Simulation summary

Formula; Space group; Method; Remark; Result
NdScTe3; Cmcm; r2SCAN+rVV10; without scattering by electrons; "lattice contribution to the thermal conductivity along a at 300 K (Boltzmann transport, r2SCAN functional) 3.04 W/mK; κ_lat,b (300 K, BTE, r2SCAN) 1.41 W/mK; phonon thermal conductivity along the c axis at 300 K from r2SCAN Boltzmann transport calculations 1.75 W/mK; directionally averaged lattice thermal conductivity κl at 300 K for a monoisotopic composition (Peierls–Boltzmann equation, r2SCAN) 2.10 W/mK; r2SCAN Boltzmann-transport lattice thermal conductivity κl along the best-conducting direction at 300 K 3.04 W/mK"
YMn2Pd9; P4/mmm; r2SCAN, with independent particles; -; "extinction coefficient k of the film at 365 nm 2.77; 365 nm refractive index (RI) of the film 2.16"